DFT results

(101) Mo3VTa2 surface (P4/mmm), slab thickness = 6.0 Å; HSE06 (remark: doubtful: it includes the strain energy of another functional's geometry); surface formation energy 3.36 J/m^2
Ba5Ca (Amm2), (010) surface, 6.4 Å film; r2SCAN (remark: doubtful: the cells may differ in a second way, such as a distortion that only some of them made, so their differences needn't come from the stated change); surface formation energy 0.35 J/m^2